First-principles data

SrSc2Se4 in Cmcm; hybrid DFT (HSE06); theoretical least direct gap: 1.85 eV; theoretical band gap with spin-orbit coupling: 1.26 eV
Fr2NaEuBr6 in Fm-3m; hybrid DFT (HSE06); theoretical least direct gap: 1.60 eV
CuCo4FeSe8 in F-43m; hybrid DFT (HSE06); theoretical least direct gap: 1.12 eV
SrCa(CO3)2 in C2/c; DFT (r2SCAN); theoretical least direct gap: 5.51 eV
K2LiGaBi2 in Ibam; hybrid DFT (HSE06); theoretical least direct gap: 0.64 eV; theoretical band gap with spin-orbit coupling: 0.00 eV
CaYGa3O7 in Cmm2; DFT (r2SCAN); theoretical least direct gap: 3.89 eV
TlCaUBr6 in P-31c; hybrid DFT (HSE06); theoretical least direct gap: 3.03 eV
Rb2CuAgH4 in Fddd; hybrid DFT (HSE06); theoretical least direct gap: 2.55 eV; theoretical band gap with spin-orbit coupling: 2.55 eV
EuBi2O4At in P4/mmm; hybrid DFT (HSE06); theoretical least direct gap: 1.51 eV
Ra2In2O5 in Ima2; DFT (r2SCAN); theoretical least direct gap: 1.16 eV; theoretical band gap with spin-orbit coupling: 1.17 eV
Ti2Ni2GaSb in I-42d; hybrid DFT (HSE06); theoretical least direct gap: 0.71 eV; theoretical band gap with spin-orbit coupling: 0.71 eV; theoretical least direct gap with spin-orbit coupling: 0.71 eV
LaMn4Am3O12 in Pm; hybrid DFT (HSE06); theoretical least direct gap: 1.58 eV